crystal & space group & system & functional & work function [eV] \\
\hline
orthorhombic nickel monogermanide(010) slab & Pnma & 6.9 Å thick film & PW91 & 4.61 \\